DFT results

Crystal  Symmetry  Case  Method  Result
β-Sn  I41/amd  (110) surface, 4.2 Å film  GGA-PBE  mean distance to the nearest neighbour 2.957 Å; distance between the film's outermost nuclei 1.923 Å; shortest distance between two atoms 2.957 Å
Fe$_{2}$PtPd(110)  No. 47  film thickness 6.6 Å  GGA-PBE  mean distance to the nearest neighbour 2.632 Å; distance between the film's outermost nuclei 4.442 Å; shortest distance between two atoms 2.616 Å
Sc2Pb  -  (10-10) film, about 9 Å thick, with Y for the outermost Sc  GGA-PBE  mean distance to the nearest neighbour 3.028 Å; height between the outermost atoms 7.836 Å; distance from a replaced site to the nearest atom of the rest of the film 3.130 Å
zinc-blende MgSe  F-43m  (110) surface, 10.5 Å film  GGA-PBEsol  mean distance to the nearest neighbour 2.529 Å; distance between the film's outermost nuclei 8.685 Å; shortest distance between two atoms 2.495 Å